Computed values

Crystal  Case  Theory  Remark  Jump distance [angstrom]  Largest net host-atom displacement for the hop across the barrier [angstrom]  ΔE‡ for that one hop from the shallower to the deeper site (coarser settings) [eV]  Energy barrier for that single jump from its lower-energy side at coarser settings [eV]
densified amorphous SiO2  one NO molecule, at one cell's bottleneck, in a ring of 8 Si and 8 O atoms, centred 1.68 Å from the nearest atom of the undisturbed glass, closest contact N to O 2.36 Å  r2SCAN+rVV10  the glass is a bond-switching model; the search can miss sites where the gas takes an electron or reacts; a lower path may be missing  6.2  1.0  0.55  1.54